DFT results

When an O atom (bonded to 1 In and 2 Ga; 2.45 Å from the defect) at interstitial H (charge -1; as H on metal; nearest metals In at 1.8 Å, In at 2.0 Å, Ga at 2.7 Å, Ga at 2.9 Å and Ga at 3.0 Å) in amorphous indium gallium oxide with an atomic In:Ga ratio of 1:2 is calculated with r2SCAN (remark: not checked against measurements; a learned potential made the glass; usually not the lowest form at this charge; without the cell's charged background, about 0.2 eV higher per unit of positive charge; with the core hole its sign may differ), the O 1s BE shift (initial state only) vs. mean O BE of the defect-free film is -0.02 eV and the change in the atom's initial-state O 1s binding energy on introducing the defect is -0.44 eV. When Mo-site-doped 2H-MoS2 (P63/mmc) with an atomic ratio V/(Mo + V) of 3.12% (5.8×10²⁰ cm⁻³) (ordered uncharged dopants in a bulk layered crystal, r2SCAN+rVV10-optimized lattice of the undoped material, spin-orbit effects ignored) is calculated with r2SCAN on r2SCAN+rVV10 geometries (remark: not checked against measurements), the E_VBM − E_F (pristine host, rigid bands, equal hole concentration) is 0.321 eV and the D(E_F) for rigid bands of the pure host at matched hole density is 2.9e+21 per eV per cm³. We ran r2SCAN+rVV10 on rev-vdW-DF2 geometries on an ordered monolayer of the alcohol C18H38O (R-OH → RO* + H*, R = octadecyl, H* on a surface anion) on unfunctionalized AlN(10-10) (remark: this kind of calculation missed its lab check) and found that its grafting density giving the lowest per-molecule energy (of 2.59, 3.24 and 4.32) is 4.32 molecules/nm². We ran PBEsol ΔSCF on r2SCAN+rVV10 geometries on a surface N atom (bonded to 2 Si, and to C of the adsorbate; 0.3 Å below the adsorbate-free surface's top heavy atom) beside reacted CHF3 (split into CHF (on N) and 2 × F (on Si)) on β-Si3N4 (0001) surface without adsorbates (at a coverage of 0.67/nm²) (remark: its lab check passed, but had no case like this; the surface is metastable, as it has a lower form; other products may be lower; less sure, as electrons probably drifted into a level that the hole pulls down) and found that its E_B(N 1s) (adsorbate-free surface E_vac = 0, calibrated to one experimental line) is 405.27 eV and its XPS chemical shift of N 1s from the substrate component is 2.46 eV. When O_i close to the Si(111)–SiO2 boundary (0.5 Å on the Si side of interface 2, coordinated by 2 Si at charge 0 and by 2 Si at charge -2) is calculated with HISS (remark: one site in one model; one charge is only metastable; its depth differs with its charge; the same calculation in HSE06 missed its lab check), the E(0/-2) − E_V, with E_V of Si is 3.04 eV. We ran DD-r2SCAN on Sb_Ga in zinc-blende gallium(III) arsenide (space group F-43m) (net spin moment: 1 μB for charge +1, 0 μB for charge 0) (remark: such values missed their lab check) and found that its emission linewidth at 0 K for electron capture by the +1 charge state is 0.09 eV and its full width at half maximum of the emission band at 0 K for hole capture at charge 0 is 0.11 eV. When an In atom (bonded to 5 O; 2.55 Å from the defect) at an O vacancy holding one H (charge -1; as H on metal; the missing O was bonded to 3 In and 1 Ga; nearest metals In at 1.6 Å, Ga at 1.7 Å, In at 2.4 Å, In at 2.4 Å and Ga at 3.6 Å) in amorphous In-Ga oxide (In:Ga = 1:1) is calculated with r2SCAN (remark: not checked against measurements; a learned potential made the glass; metals trap two of the electrons, and in HSE06 such forms are almost never as stable as charge +1; without the cell's charged background, about 0.2 eV higher per unit of positive charge; with the core hole its sign may differ), the In 1s BE shift (initial state only) vs. mean In BE of the defect-free film is 0.24 eV and the change in the atom's initial-state In 1s binding energy on introducing the defect is 0.18 eV. We ran DD-r2SCAN on Ag_Mg in rock-salt magnesia (net spin moment: 2 μB for charge +1, 1 μB for charge 0) and found that its transition level ε(+1/0) measured from the VBM is 2.55 eV and its transition level ε(+1/0) measured down from the CBM is 6.08 eV. We ran RPBE ΔSCF on r2SCAN+rVV10 geometries on a Cl atom (in Cl3Hf; bonded to Hf) of the adsorbed product of the step HfCl4 → HfCl3* + Cl* on W(110) with one threefold-site O atom per two top-layer W atoms (2×1 periodicity) (at a coverage of 0.88/nm²) (remark: its lab check passed, but had no case like this; the product may have lower forms) and found that its BE(Cl 2p3/2) relative to the Fermi edge with single-line experimental calibration is 199.11 eV. We ran optB88-vdW//rev-vdW-DF2 on Co(CO)4(ads) → Co(CO)3(ads) + CO(ads) on CoSi2(111) (Si termination, Cl precoverage 8.1 nm⁻²) (surface cell area 1.12 nm²) (remark: the same calculation in rev-vdW-DF2 missed its lab check on clean surfaces' barriers; the surface itself rearranges) and found that its activation energy (E_a) relative to the adsorbed reactant state is 1.13 eV and its energy of the activated complex relative to the reactant in the gas phase is 0.64 eV. When a Hf atom (in C6H16HfN2; bonded to 2 N, and to 3 O of the surface) of the adsorbed product of the step O-H* + O-Hf(NEtMe)3* → (O)2Hf(NEtMe)2* + HNEtMe (earlier: Hf(NEtMe)4 binds at O-H and loses NEtMe as HNEtMe) on surface-hydroxylated m-ZrO2(001) (7.5 OH_br/nm²) (at a coverage of 0.93/nm²) is calculated with r2SCAN ΔSCF on r2SCAN+rVV10 geometries (remark: its lab check passed, but had no case like this; its calibration, in a metal, may not carry over; the product may have lower forms; less sure for a transition metal in a compound), the E_B(Hf 4f7/2) (adsorbate-free surface E_vac = 0, calibrated to one experimental line) is 20.67 eV. When W_Si in ZrSiO4 (zirconium orthosilicate) (space group I4_1/amd) is calculated with r2SCAN with HSE06 band edges (remark: a further charge may be stable; the carriers may be the host's own; a charge may not be stable), the lowest stable charge state q is -4 e. We ran LDA on a (110) superlattice of perovskite SrTiO3 and CaTiO3 (1 and 3 cation planes in turn, stress-free) (remark: not checked against measurements) and found that its relative energy ΔE referenced to 0.25 perovskite SrTiO3 and 0.75 perovskite CaTiO3 is 54.8 meV per formula unit. We ran r2SCAN ΔSCF on r2SCAN+rVV10 geometries on a surface Ti atom (bonded to 5 N, and to Cl of the adsorbate; level with the adsorbate-free surface's top heavy atom; one of 3 alike) beside intact adsorbed MoOCl4 on clean (100)-oriented TiN surface (at a coverage of 0.86/nm²) (remark: its lab check passed, but had no case like this; partly dissociated, with a bond stretched by over 18%; may be in another magnetic state) and found that its initial-state Ti 2p3/2 chemical shift referenced to the substrate signal is 0.37 eV. We ran harmonic transition-state theory on RPBE//rev-vdW-DF2 on the reaction H2* + I* → HI* + H* on Al-terminated D023-ZrAl3(110) and found that its log10 k_fwd (s⁻¹ per site, unit coverages) at 200 °C is -6.3, its log10 k_fwd (s⁻¹ per site, unit coverages) at 300 °C is -3.5, its log10 k_fwd (s⁻¹ per site, unit coverages) at 400 °C is -1.5 and its log10 of the reverse rate coefficient in s⁻¹ per surface site at 300 °C, for unit coverages of the reacting species is 11.3. We ran harmonic transition-state theory on rev-vdW-DF2 on the reaction Hf(N(CH3)2)2(NH2)(Cp)* → Hf(N(CH3)2)(NH2)(Cp)* + N(CH3)2* on Hf/N-terminated HfN(100) (remark: this method missed its lab check on barriers) and found that its base-10 logarithm of the forward reaction rate constant in s⁻¹ at 200 °C is 8.2, its base-10 logarithm of the forward reaction rate constant in s⁻¹ at 300 °C is 9.2, its base-10 logarithm of the forward reaction rate constant in s⁻¹ at 400 °C is 9.8 and its log10 of the reverse rate coefficient in s⁻¹ per surface site at 300 °C, for unit coverages of the reacting species is 3.8.